Relaxed structures from a DFT study of the etch step (*O)SiF3 + HF(g) → *OH + SiF4(g) (HF breaking the last Si-O back bond, with a neighbouring group of the surface as the proton's relay; once the site has reacted with 2 HF) on α-quartz SiO2(10-10) with 7.6 vicinal silanols per nm²

They can include metastable forms, forms that only their symmetry keeps from distorting, and reference structures, such as a clean host or a free molecule. Many lattices were held, and may come from another functional. Learned potentials proposed many of the starting structures, and made any amorphous part.

A slab (4 F, 22 H, 69 O and 30 Si atoms), relaxed in r2SCAN+rVV10 with the first 50 atoms held:
125
Lattice="11.1211 0 0 0.9374 11.7659 0 0 0 25" pbc="T T F"
O 2.27 1.44 6
O 9.13 3.794 6
O 4.869 6.147 6
O 11.729 8.5 6
O 7.468 10.853 6
H 9.507 0.821 6.15
H 1.326 1.627 6.058
H 5.245 3.174 6.15
H 8.186 3.98 6.058
H 0.985 5.527 6.15
H 3.925 6.333 6.058
H 7.845 7.88 6.15
H 10.785 8.686 6.058
H 3.584 10.234 6.15
H 6.524 11.04 6.058
O 10.154 1.363 6.607
O 5.893 3.716 6.607
O 1.633 6.069 6.607
O 8.493 8.422 6.607
O 4.232 10.776 6.607
Si 2.844 0.477 7.166
Si 9.704 2.83 7.166
Si 5.443 5.183 7.166
Si 1.182 7.536 7.166
Si 8.042 9.889 7.166
O 4.239 1.069 7.729
O 11.099 3.422 7.729
O 6.838 5.776 7.729
O 2.577 8.129 7.729
O 9.437 10.482 7.729
O 1.736 0.404 8.335
O 8.596 2.757 8.335
O 4.335 5.111 8.335
O 11.195 7.464 8.335
O 6.935 9.817 8.335
O 6.589 1.14 8.897
O 2.328 3.493 8.897
O 9.188 5.846 8.897
O 4.928 8.199 8.897
O 11.788 10.553 8.897
Si 5.005 1.33 9.123
Si 0.744 3.684 9.123
Si 7.604 6.037 9.123
Si 3.343 8.39 9.123
Si 10.203 10.743 9.123
Si 8.002 1.723 9.425
Si 3.741 4.076 9.425
Si 10.601 6.429 9.425
Si 6.34 8.782 9.425
Si 2.079 11.135 9.425
O 7.345 7.543 9.649
O 9.012 0.486 9.651
O 4.74 2.832 9.656
O 0.483 5.186 9.653
O 3.085 9.9 9.652
O 4.472 0.275 10.217
O 11.311 2.618 10.212
O 7.068 4.99 10.224
O 2.798 7.355 10.233
O 9.623 9.69 10.198
O 0.994 0.143 10.84
O 7.792 2.507 10.82
O 3.592 4.888 10.812
O 10.382 7.211 10.811
O 6.086 9.539 10.823
Si 0.639 1.636 11.411
Si 7.548 3.998 11.399
Si 3.211 6.343 11.42
Si 10.007 8.674 11.392
Si 5.742 11.003 11.411
H 3.655 11.435 11.893
O 2.022 2.179 12.044
O 8.921 4.537 12.063
O 4.492 6.952 12.217
O 11.3 9.244 12.158
O 7.038 11.458 12.24
O 4.381 10.953 12.322
O 1.932 6.159 12.378
O 8.719 8.523 12.356
O 10.567 1.511 12.476
O 6.351 3.964 12.487
H 3.173 9.665 12.969
O 4.386 2.294 13.141
O 9.526 11.616 13.09
Si 2.801 2.503 13.433
O 11.194 4.626 13.431
O 6.861 6.938 13.397
O 2.528 9.083 13.409
Si 7.045 0.138 13.463
Si 9.61 4.887 13.489
Si 0.979 9.51 13.541
Si 9.984 0.524 13.636
Si 5.81 2.905 13.577
Si 5.279 7.16 13.607
Si 8.31 7.635 13.649
O 6.882 1.72 13.74
Si 1.543 5.263 13.672
O 2.595 4.051 13.828
O 9.374 6.439 13.849
O 11.97 11.084 13.887
O 5.131 8.678 14.188
O 2.246 1.616 14.647
O 9.008 3.927 14.667
O 4.737 6.112 14.746
O 11.537 8.556 14.74
H 2.501 0.697 14.777
O 7.529 11.086 14.805
O 9.751 1.303 15.013
H 9.519 2.249 14.982
H 8.1 4.058 14.97
O 1.752 6.144 15.012
H 3.796 6.182 15.007
O 8.446 8.525 14.988
H 10.607 8.611 15.011
H 8.056 9.424 15.031
O 5.792 3.623 15.05
H 5.357 4.506 15.095
H 1.309 7.017 15.058
F 4.119 10.809 15.296
Si 4.619 9.339 15.55
H 7.258 11.653 15.549
H 5.655 2.296 16.117
F 3.461 8.52 16.216
F 5.608 1.408 16.454
F 5.786 9.439 16.592

A slab (4 F, 22 H, 69 O and 30 Si atoms), relaxed in r2SCAN+rVV10 with the first 50 atoms held:
125
Lattice="11.1211 0 0 0.9374 11.7659 0 0 0 25" pbc="T T F"
O 2.27 1.44 6
O 9.13 3.794 6
O 4.869 6.147 6
O 11.729 8.5 6
O 7.468 10.853 6
H 9.507 0.821 6.15
H 1.326 1.627 6.058
H 5.245 3.174 6.15
H 8.186 3.98 6.058
H 0.985 5.527 6.15
H 3.925 6.333 6.058
H 7.845 7.88 6.15
H 10.785 8.686 6.058
H 3.584 10.234 6.15
H 6.524 11.04 6.058
O 10.154 1.363 6.607
O 5.893 3.716 6.607
O 1.633 6.069 6.607
O 8.493 8.422 6.607
O 4.232 10.776 6.607
Si 2.844 0.477 7.166
Si 9.704 2.83 7.166
Si 5.443 5.183 7.166
Si 1.182 7.536 7.166
Si 8.042 9.889 7.166
O 4.239 1.069 7.729
O 11.099 3.422 7.729
O 6.838 5.776 7.729
O 2.577 8.129 7.729
O 9.437 10.482 7.729
O 1.736 0.404 8.335
O 8.596 2.757 8.335
O 4.335 5.111 8.335
O 11.195 7.464 8.335
O 6.935 9.817 8.335
O 6.589 1.14 8.897
O 2.328 3.493 8.897
O 9.188 5.846 8.897
O 4.928 8.199 8.897
O 11.788 10.553 8.897
Si 5.005 1.33 9.123
Si 0.744 3.684 9.123
Si 7.604 6.037 9.123
Si 3.343 8.39 9.123
Si 10.203 10.743 9.123
Si 8.002 1.723 9.425
Si 3.741 4.076 9.425
Si 10.601 6.429 9.425
Si 6.34 8.782 9.425
Si 2.079 11.135 9.425
O 7.346 7.543 9.647
O 3.085 9.899 9.648
O 9.011 0.486 9.654
O 4.74 2.832 9.657
O 0.483 5.187 9.652
O 4.481 0.282 10.231
O 11.319 2.628 10.219
O 7.058 4.992 10.224
O 2.794 7.352 10.226
O 9.613 9.69 10.195
O 0.979 0.146 10.831
O 7.786 2.508 10.818
O 3.576 4.885 10.813
O 10.382 7.211 10.812
O 6.1 9.538 10.826
Si 0.624 1.626 11.406
Si 7.507 3.991 11.403
Si 3.196 6.343 11.418
Si 10 8.674 11.388
Si 5.779 11.005 11.415
O 1.985 2.143 12.111
O 8.861 4.536 12.1
H 3.789 11.592 12.128
O 4.476 6.941 12.221
O 11.284 9.265 12.15
O 7.109 11.468 12.201
O 10.512 1.501 12.427
O 1.902 6.172 12.362
O 8.717 8.514 12.356
O 4.453 10.929 12.363
O 6.28 3.929 12.458
H 3.201 9.674 12.963
O 9.528 11.637 13.244
O 4.334 2.281 13.256
O 2.538 9.071 13.346
O 11.165 4.623 13.421
O 6.851 6.923 13.379
Si 7.019 0.146 13.494
Si 2.748 2.518 13.498
Si 9.58 4.885 13.508
Si 1.003 9.524 13.509
Si 10.023 0.536 13.643
Si 5.777 2.908 13.603
Si 5.271 7.151 13.606
Si 8.293 7.631 13.648
Si 1.506 5.29 13.661
O 6.858 1.729 13.758
O 2.566 4.086 13.825
O 0.902 11.104 13.847
O 9.358 6.438 13.873
O 5.126 8.659 14.198
O 2.279 1.576 14.709
O 9.009 3.915 14.695
O 4.739 6.091 14.741
O 11.552 8.596 14.726
O 7.424 11.087 14.798
O 10.03 1.382 15.014
H 1.368 1.543 15.023
H 9.646 2.281 14.996
H 8.089 4.005 14.981
O 1.689 6.167 15.003
H 3.809 6.175 15.025
H 1.268 7.051 15.042
O 8.408 8.529 14.982
H 10.62 8.656 14.986
H 7.988 9.413 15.029
O 5.831 3.655 15.06
H 5.391 4.538 15.106
F 4.074 10.754 15.347
Si 4.606 9.306 15.57
H 7.171 11.648 15.554
H 5.783 2.334 16.165
F 3.472 8.428 16.214
F 5.813 1.463 16.539
F 5.782 9.38 16.609

A slab (4 F, 22 H, 69 O and 30 Si atoms), relaxed in r2SCAN+rVV10 with the first 50 atoms held:
125
Lattice="11.1211 0 0 0.9374 11.7659 0 0 0 25" pbc="T T F"
O 2.27 1.44 6
O 9.13 3.794 6
O 4.869 6.147 6
O 11.729 8.5 6
O 7.468 10.853 6
H 9.507 0.821 6.15
H 1.326 1.627 6.058
H 5.245 3.174 6.15
H 8.186 3.98 6.058
H 0.985 5.527 6.15
H 3.925 6.333 6.058
H 7.845 7.88 6.15
H 10.785 8.686 6.058
H 3.584 10.234 6.15
H 6.524 11.04 6.058
O 10.154 1.363 6.607
O 5.893 3.716 6.607
O 1.633 6.069 6.607
O 8.493 8.422 6.607
O 4.232 10.776 6.607
Si 2.844 0.477 7.166
Si 9.704 2.83 7.166
Si 5.443 5.183 7.166
Si 1.182 7.536 7.166
Si 8.042 9.889 7.166
O 4.239 1.069 7.729
O 11.099 3.422 7.729
O 6.838 5.776 7.729
O 2.577 8.129 7.729
O 9.437 10.482 7.729
O 1.736 0.404 8.335
O 8.596 2.757 8.335
O 4.335 5.111 8.335
O 11.195 7.464 8.335
O 6.935 9.817 8.335
O 6.589 1.14 8.897
O 2.328 3.493 8.897
O 9.188 5.846 8.897
O 4.928 8.199 8.897
O 11.788 10.553 8.897
Si 5.005 1.33 9.123
Si 0.744 3.684 9.123
Si 7.604 6.037 9.123
Si 3.343 8.39 9.123
Si 10.203 10.743 9.123
Si 8.002 1.723 9.425
Si 3.741 4.076 9.425
Si 10.601 6.429 9.425
Si 6.34 8.782 9.425
Si 2.079 11.135 9.425
O 4.746 2.836 9.648
O 9.007 0.482 9.651
O 0.487 5.191 9.654
O 7.341 7.541 9.66
O 3.081 9.894 9.655
O 4.451 0.278 10.215
O 11.3 2.627 10.211
O 7.092 4.985 10.223
O 2.779 7.342 10.225
O 9.617 9.687 10.202
O 0.951 0.148 10.822
O 7.831 2.511 10.822
O 3.601 4.88 10.814
O 10.373 7.209 10.818
O 6.098 9.553 10.824
Si 0.703 1.647 11.384
Si 7.619 4.01 11.39
Si 3.22 6.337 11.405
Si 10.06 8.69 11.386
Si 5.845 11.042 11.401
O 2.113 2.25 11.913
O 9.011 4.555 12.025
O 7.244 11.579 12.01
O 4.524 6.971 12.142
O 11.388 9.265 12.079
O 2.003 6.102 12.434
O 10.719 1.565 12.55
O 6.48 4.016 12.519
O 8.835 8.572 12.452
O 4.653 10.901 12.496
H 3.305 9.728 12.822
O 4.517 2.42 13.046
H 4.349 11.643 13.051
O 9.658 11.655 13.062
O 2.659 9.108 13.215
Si 7.159 0.178 13.329
Si 2.924 2.47 13.294
O 6.882 6.919 13.301
Si 1.122 9.52 13.429
O 11.22 4.632 13.482
Si 9.633 4.854 13.492
Si 5.296 7.118 13.537
Si 5.934 2.952 13.608
Si 8.318 7.589 13.614
Si 10.112 0.532 13.651
O 6.967 1.725 13.716
Si 1.595 5.19 13.713
O 2.567 3.915 13.911
O 9.363 6.404 13.894
O 0.93 11.052 13.884
O 2.537 1.192 14.215
O 5.156 8.591 14.218
O 9.012 3.879 14.64
O 4.767 6.036 14.64
O 11.738 8.501 14.617
O 7.511 11.129 14.623
H 7.77 10.196 14.774
H 8.079 3.95 14.904
O 8.27 8.557 14.947
H 3.107 1.002 14.978
H 9.585 2.201 15.019
H 3.84 6.102 14.95
O 9.882 1.274 15.053
O 5.973 3.673 15.055
H 5.512 4.537 15.079
O 1.847 6.067 15.053
H 1.461 6.967 15.05
H 10.909 8.704 15.062
H 5.501 0.202 15.448
F 3.922 10.557 15.446
Si 4.582 9.152 15.595
H 7.856 8.221 15.749
F 4.836 0.811 15.781
F 3.535 8.189 16.257
F 5.792 9.287 16.602

A slab (22 H, 69 O and 29 Si atoms), relaxed in r2SCAN+rVV10 with the first 50 atoms held:
120
Lattice="11.1211 0 0 0.9374 11.7659 0 0 0 25" pbc="T T F"
O 2.27 1.44 6
O 9.13 3.794 6
O 4.869 6.147 6
O 11.729 8.5 6
O 7.468 10.853 6
H 9.507 0.821 6.15
H 1.326 1.627 6.058
H 5.245 3.174 6.15
H 8.186 3.98 6.058
H 0.985 5.527 6.15
H 3.925 6.333 6.058
H 7.845 7.88 6.15
H 10.785 8.686 6.058
H 3.584 10.234 6.15
H 6.524 11.04 6.058
O 10.154 1.363 6.607
O 5.893 3.716 6.607
O 1.633 6.069 6.607
O 8.493 8.422 6.607
O 4.232 10.776 6.607
Si 2.844 0.477 7.166
Si 9.704 2.83 7.166
Si 5.443 5.183 7.166
Si 1.182 7.536 7.166
Si 8.042 9.889 7.166
O 4.239 1.069 7.729
O 11.099 3.422 7.729
O 6.838 5.776 7.729
O 2.577 8.129 7.729
O 9.437 10.482 7.729
O 1.736 0.404 8.335
O 8.596 2.757 8.335
O 4.335 5.111 8.335
O 11.195 7.464 8.335
O 6.935 9.817 8.335
O 6.589 1.14 8.897
O 2.328 3.493 8.897
O 9.188 5.846 8.897
O 4.928 8.199 8.897
O 11.788 10.553 8.897
Si 5.005 1.33 9.123
Si 0.744 3.684 9.123
Si 7.604 6.037 9.123
Si 3.343 8.39 9.123
Si 10.203 10.743 9.123
Si 8.002 1.723 9.425
Si 3.741 4.076 9.425
Si 10.601 6.429 9.425
Si 6.34 8.782 9.425
Si 2.079 11.135 9.425
O 4.746 2.835 9.648
O 9.008 0.483 9.652
O 0.483 5.188 9.654
O 7.341 7.54 9.654
O 3.083 9.896 9.659
O 4.447 0.29 10.233
O 11.324 2.628 10.222
O 7.082 4.985 10.222
O 2.777 7.345 10.219
O 9.595 9.685 10.183
O 0.935 0.139 10.826
O 7.826 2.507 10.823
O 3.602 4.889 10.812
O 10.384 7.217 10.814
O 6.129 9.563 10.816
Si 0.711 1.641 11.395
Si 7.555 3.995 11.399
Si 3.206 6.342 11.408
Si 9.972 8.676 11.379
Si 5.853 11.046 11.401
O 2.125 2.185 11.964
O 7.251 11.58 12.029
O 8.913 4.543 12.095
O 4.483 6.991 12.176
O 11.221 9.299 12.169
O 6.334 3.932 12.444
O 1.954 6.117 12.396
O 8.691 8.509 12.353
O 10.706 1.589 12.547
O 4.686 10.948 12.53
H 3.09 9.815 12.613
O 2.568 9.172 13.122
O 9.639 11.715 13.076
O 4.434 2.295 13.235
H 4.883 10.227 13.174
Si 7.14 0.222 13.339
O 6.86 6.829 13.347
Si 2.832 2.45 13.402
Si 1.042 9.552 13.449
O 11.192 4.632 13.474
Si 9.606 4.884 13.521
Si 5.293 7.192 13.548
Si 5.85 2.951 13.632
Si 8.272 7.586 13.617
Si 10.092 0.584 13.661
Si 1.565 5.217 13.689
O 6.924 1.75 13.796
O 2.572 3.973 13.872
O 9.385 6.449 13.875
O 0.921 11.105 13.899
O 5.241 8.774 14.012
H 2.145 0.536 14.349
O 2.243 1.473 14.546
O 7.531 11.052 14.596
O 8.998 3.939 14.705
O 4.72 6.223 14.729
O 11.742 8.556 14.683
H 5.842 8.975 14.741
H 8.066 9.465 14.827
H 8.061 4.02 14.95
H 9.581 2.263 15.036
O 5.925 3.762 15.031
O 1.806 6.124 15.014
H 3.77 6.267 14.96
H 1.4 7.016 14.995
O 8.233 8.505 14.952
H 10.824 8.552 14.982
O 9.843 1.323 15.062
H 5.466 4.628 15.052
H 7.51 11.522 15.437
